Computed values

Formula & Case & Method & Remark & Ru 3d5/2 binding energy (referenced to the Fermi level, calibrated to one measured line) [eV] & Ru 3d5/2 binding energy shift relative to the substrate peak [eV] & Ru 3d5/2 XPS shift due to initial-state effects, measured from the substrate's own peak [eV] & Final-state (screening) contribution to the Ru 3d5/2 binding energy shift from the substrate line [eV] \\
\hline
Ru(0001), with a quarter layer of O in hcp hollows (2×2) & surface Ru atom (bonded to 9 Ru, and to C of the adsorbate; 1.1 Å below the adsorbate-free surface's top heavy atom) beside intact adsorbed CpH, coverage 0.99 per nm² & r2SCAN ΔSCF on r2SCAN+rVV10 geometries & its lab check passed, but had no case like this; a bond of the surface opens & 279.61 & -0.38 & -0.33 & -0.05 \\